PBE+D3(BJ) predicts that W4S5Te3 [Pm] has a volume of 20.0 Å³ per atom.
PET-OMAD-S (machine-learned potential) gives 2H-AgGaO2 [P63/mmc] a shear modulus (Hill average) of 45.59 GPa, a Young's modulus (Hill average) of 124.0 GPa, an elastic constant C11 of 232.7 GPa, an elastic constant C12 of 84.98 GPa, an elastic constant C13 of 77.97 GPa and an elastic constant C33 of 418.6 GPa.
PBE predicts that YSc₂InN₄ [I4̄m2, #119] (-1% biaxial strain parallel to (001)) (remark: doubtful) has a hole mass (harmonic mean over directions) of 0.376 m_e.
CHGNet 0.3.0 (machine-learned potential) gives AlBN₂ [P3m1, #156] (+1.2% uniaxial deformation along [0001]) a lowest optical phonon at the zone centre (negative if imaginary) of 147.0 cm⁻¹.